r2SCAN+rVV10 gives F$\bar{4}$3m GaAs(110)/Im$\bar{3}$ IrP$_3$(110) a separation work of 1.70 J m⁻², a shortest interfacial contact distance of 2.25 Å and an interfacial dipole shift of 0.202 eV. r2SCAN+rVV10 predicts that Fm$\bar{3}$m YN(100)/R$\bar{3}$c AlF$_3$(01$\bar{1}$2) has a separation work of 0.493 J m⁻², a shortest interfacial contact distance of 2.40 Å and an interfacial dipole shift of -0.147 eV. r2SCAN+rVV10 predicts that P4/nbm BaAl$_2$Te$_4$(100)/R$\bar{3}$c TeO$_3$(11$\bar{2}$0) has a separation work of 2.36 J m⁻², a shortest interfacial contact distance of 1.71 Å and an interfacial dipole shift of -1.05 eV. r2SCAN+rVV10 gives P4$_2$/mnm IrO$_2$(110)/Pm$\bar{3}$m KZnF$_3$(100) (remark: this method failed a lab check: work of separation) a separation work of 1.61 J m⁻². r2SCAN+rVV10 gives P63/mcm Nb5N6(10-10) on Fm-3m SrSe(100), fit 2 (remark: this method failed a lab check: work of separation) a separation work of 1.55 J m⁻². r2SCAN+rVV10 predicts that Fm$\bar{3}$m Na$_2$Te(111)/R$\bar{3}$c TeO$_3$(10$\bar{1}$1) has a separation work of 2.02 J m⁻², a shortest interfacial contact distance of 2.07 Å and an interfacial dipole shift of -4.81 eV. r2SCAN+rVV10 gives Pnma Mg2SiO4(101) on R-3m B6As(01-12) a separation work of 1.83 J m⁻², a shortest interfacial contact distance of 1.42 Å and an interfacial dipole shift of -3.19 eV. r2SCAN+rVV10 gives Im$\bar{3}$m Ta(100)/Pnma NiSi(001), fit 2 a separation work of 4.57 J m⁻², a shortest interfacial contact distance of 2.48 Å and a ΔΦ (Ta relative to NiSi) of -0.773 eV. r2SCAN+rVV10 predicts that F$\bar{4}$3m AgI(100)/Cmce Ba$_5$Sb$_4$(100) has a separation work of 1.34 J m⁻², a shortest interfacial contact distance of 2.70 Å and an interfacial dipole shift of 1.39 eV. r2SCAN+rVV10 predicts that F-43m ZnSe(110) on P21/c Ba3As14(010) has a separation work of 0.189 J m⁻², a shortest interfacial contact distance of 2.40 Å and an interfacial dipole shift of -0.199 eV. r2SCAN+rVV10 predicts that Fm$\bar{3}$m Ir(100)/P4/mmm TiAl(001), fit 4 has a separation work of 7.83 J m⁻², a shortest interfacial contact distance of 2.63 Å and a ΔΦ (Ir relative to TiAl) of 1.01 eV. r2SCAN+rVV10 gives Fm$\bar{3}$m Al(100)/Pca2$_1$ HfO$_2$(100), fit 2 (remark: this method failed a lab check: work of separation) a separation work of 1.11 J m⁻². r2SCAN+rVV10 predicts that F-43m InP(111)B on P63/mmc InSe(0001) has a separation work of 0.351 J m⁻², a shortest interfacial contact distance of 2.69 Å and an interfacial dipole shift of 0.329 eV. r2SCAN+rVV10 gives P6$_3$/mmc La(0001)/R$\bar{3}$c Ga$_2$O$_3$(0001) (remark: this method failed a lab check: work of separation) a separation work of 2.68 J m⁻². r2SCAN+rVV10 predicts that C2/c CaGa$_4$O$_7$(110)/R$\bar{3}$m RbLaO$_2$(10$\bar{1}$4) has a separation work of 1.53 J m⁻², a shortest interfacial contact distance of 1.82 Å and an interfacial dipole shift of 2.02 eV. r2SCAN+rVV10 predicts that P4$_2$/mnm TiO$_2$(110)/I4$_1$/amd HfSiO$_4$(100) has a separation work of 0.767 J m⁻², a shortest interfacial contact distance of 2.08 Å and an interfacial dipole shift of 0.484 eV.